Fe5Sn(PO4)6 (space group R3, #146) by r2SCAN+U -> shear modulus 46.5 GPa, Young's modulus 126 GPa, Poisson ratio 0.36, density 3.66 g/cm³, hydrostatic bulk modulus 146 GPa, universal anisotropy index 0.64
BaAg2Sn3 (space group P6/mmm, #191) by r2SCAN -> shear modulus 14.7 GPa, Young's modulus 40.4 GPa, Poisson ratio 0.37, density 7.26 g/cm³, hydrostatic bulk modulus 51.5 GPa, universal anisotropy index 0.64
CaMg14CoO16 (space group P4/mmm, #123) by r2SCAN+U -> shear modulus 124 GPa, Young's modulus 296 GPa, Poisson ratio 0.20, density 3.74 g/cm³, hydrostatic bulk modulus 162 GPa, universal anisotropy index 0.11
Sc3BiP2 (space group P63/mmc) by r2SCAN -> shear modulus 45.7 GPa, Young's modulus 117 GPa, Poisson ratio 0.28, density 5.30 g/cm³, hydrostatic bulk modulus 87.8 GPa, universal anisotropy index 0.63
Mn12O7F17 (space group P1, #1) by r2SCAN+U -> shear modulus 38.7 GPa, Young's modulus 103 GPa, Poisson ratio 0.33, density 4.33 g/cm³, hydrostatic bulk modulus 100 GPa, universal anisotropy index 0.97
Nb14MoZn (space group P4/mmm) by r2SCAN -> shear modulus 24.6 GPa, Young's modulus 70.5 GPa, Poisson ratio 0.43, density 8.59 g/cm³, hydrostatic bulk modulus 175 GPa, universal anisotropy index 4.1
CrRhAs (space group P-62m, #189) by r2SCAN -> shear modulus 67.0 GPa, Young's modulus 176 GPa, Poisson ratio 0.32, density 8.51 g/cm³, hydrostatic bulk modulus 160 GPa, universal anisotropy index 0.03
Pt3B (space group P6322, #182) by r2SCAN -> shear modulus 33.6 GPa, Young's modulus 96.4 GPa, Poisson ratio 0.44, density 18.1 g/cm³, hydrostatic bulk modulus 248 GPa, universal anisotropy index 0.90